Computed values

* orthorhombic Ta₂SbO₇F in Cmmm: SevenNet-0+D3(BJ) (machine-learned potential) volume 12.3 Å³/atom
* Zr12C6AsP2Se3 in P-62m: DFT (r2SCAN) density of states within about 0.4 eV of the Fermi level 0.344 states/eV per atom, energy of mixing from Zr4C2PSe and Zr4C2AsSe in the P-6m2 structure 1.985 meV/atom
* hexagonal ZrS₂ in P6₃mc, Cl_S (site 1 of 2), site fraction 1/16: HSE06+D3(BJ) calculated widest gap near the Fermi level 1.301 eV, calculated gap between filled and empty levels 0.000 eV; vs measured: undoped ZrS2 (phase not stated): band gap 1.68 eV (indirect)
* AuCu7Sn8 in P2/m, In substituting for Sn (site 3 of 3), 1 in 16: DFT (r2SCAN) density of states within about 0.4 eV of the Fermi level 0.309 states/eV per atom
* rhombohedral YAgOSe in R3̄m, Cl_Se, site fraction 1/8: DFT (r2SCAN) lattice constant a 3.922 Å, lattice constant c 33.73 Å, mean distance from the doped site to its 10 nearest neighbours 2.991 Å, change in volume per atom 0.382 %
* hexagonal SrAgSi in P6₃/mmc: DFT-PBEsol density of states within about 0.4 eV of the Fermi level 0.721 states/eV per atom
* tetragonal GaAl₄As₃Sb₂(100) slab in I4̄m2, thickness t = 6.2 Å: r²SCAN+D3(BJ)-ATM+SOC (remark: doubtful: it includes the strain energy of another functional's geometry) surface energy 0.86 J/m2
* tetragonal BaIrNiAs₂(100) slab in I4̄m2, thickness t = 8.0 Å: DFT (r2SCAN) surface energy 0.62 J/m2
* KHg2AlS4 in I222, (001) surface, 12.7 Å film: DFT-PBEsol surface energy 0.16 J/m2
* Sr2Ca2La4In7Sn in R-3m, far pair: DFT (r2SCAN) shortest distance between the two Sn atoms 6.761 Å
* hexagonal NbRu₃(0001) slab in P6₃/mmc, thickness t = 4.3 Å: HSEsol density of states within about 0.2 eV of the Fermi level 0.906 states/eV per atom
* Ta2W4CN5 in P3m1: TM density of states within about 0.4 eV of the Fermi level 0.340 states/eV per atom
* RbKAuBi in Ama2, Te substituting for Bi, 1 in 8: DFT-PBEsol (remark: doubtful) net spin moment of the cell 0.200 μB, largest spin moment on one atom 0.013 μB
* monoclinic Al₅GaSe₆ in Cm: DFT (LDA) (remark: doubtful) mean electron mass 0.38 m_e
* monoclinic HfTaSe₂Te₂ in P2/m, Lu_Hf, site fraction 1/4: HISS density of states within about 0.4 eV of the Fermi level 0.290 states/eV per atom
* orthorhombic SiS in Cmc2₁: HISS calculated band gap 1.05 eV
* Ag3Sn in P63/mmc: DFT (LDA) density of states within about 0.4 eV of the Fermi level 0.272 states/eV per atom
* wolframite-type ScTaO₄, Te_Sc, site fraction 1/8: AM05 net spin moment of the cell 0.998 μB, largest spin moment on one atom 0.391 μB
* cubic pyrochlore Ca₂Nb₂O₇, Te_Ca, site fraction 1/8: SevenNet-l3i5 (machine-learned potential) substitution energy 6.19 eV
* rhombohedral Au₂SnSb in R3m: MS-B86bl (remark: doubtful: it includes the strain energy of another functional's geometry) energy of formation -0.11 eV/atom
* trigonal Cd₂Zn₂SSe₃ in P3m1, V_Zn[0] (next to 4 Se), 32 atoms per supercell: DFT-PBEsol calculated widest gap near the Fermi level 0.970 eV, calculated gap between filled and empty levels 0.000 eV
* trigonal RbMoTeO₆(112̄0) slab in P312, thickness t = 5.3 Å: DFT (r2SCAN) (remark: doubtful: the cell's symmetry or starting geometry may have kept it from a lower structure) work function 5.09 eV
* tetragonal Rb₃O₄F in I4/mmm: HSE12s calculated band gap 0.00 eV
* CBiO3, neutral C vacancy in a sheet, 40-atom cell: HISS (remark: doubtful) ionization energy 5.25 eV
* trigonal Cd₆SSe₅(101̄0) slab in P31m, thickness t = 19.2 Å: hybrid DFT (HSE06) ionization energy 6.33 eV
* PdCuZnAl in P4mm, In substituting for Zn, 1 in 8: DFT (r2SCAN) lattice constant a 3.023 Å, lattice constant c 5.972 Å, mean distance from the doped site to its 14 nearest neighbours 2.846 Å, change in volume per atom 1.928 %
* rhombohedral Ca₄Pd₂Au in R3̄m, V_Pd[0], 28 atoms per supercell: OFR2 density of states within about 0.4 eV of the Fermi level 0.546 states/eV per atom
* tetragonal RuPt in P4/nmm, V_Ru[0], 36-atom host supercell, Ru-rich regime: hybrid DFT (HSE06) (remark: doubtful: it includes the strain energy of another functional's geometry) defect formation energy 2.60 eV
* monoclinic VSi₂O₆(001) slab in C2/c, thickness t = 5.0 Å: r²SCAN+rVV10 net moment 0.11 μB/atom
* BaYNO in Pca21, (100) surface, 10.7 Å film: r²SCAN+rVV10 ionization energy 2.73 eV
* LaSe2 in C2/m, neutral F interstitial, 24-atom cell, Se-rich: PET-MAD-S 1.6 (machine-learned potential) defect formation energy -2.85 eV
* SnGe2Se2Te in Cmc21, (110) surface, 11.4 Å film: hybrid DFT (HSE06) surface energy 0.04 J/m2